DFT results

* orthorhombic ThBrCl3 in Cmcm: r2SCAN+rVV10 minimum thorium–bromine bond distance d_min 2.73 Å, minimum thorium–chlorine bond distance d_min 2.77 Å
* monoclinic Sn4PSe3 in P2/c: r2SCAN+rVV10 minimum tin–phosphorus bond distance d_min 2.80 Å, minimum tin–selenium bond distance d_min 2.89 Å